Computed values

Q: What does DFT-HSE06 give for indium interstitial close to the amorphous HfO2/amorphous InGaZn4O7 interface (6.0 Å into the amorphous HfO2 from interface 1, bonded to 6 O at charge +3, bonded to 1 Hf + 3 O at charge +1) (remark: one site in one model; one charge is only metastable; this method missed its lab check)?
A: The (+3/+1) charge transition level above the VBM of amorphous InGaZn4O7 is 3.67 eV, the conduction band minimum of amorphous InGaZn4O7 minus the (+3/+1) charge transition level is -1.20 eV, the (+3/+1) charge transition level above the VBM of amorphous HfO2 is 3.55 eV and the conduction band minimum of amorphous HfO2 minus the (+3/+1) charge transition level is 2.01 eV.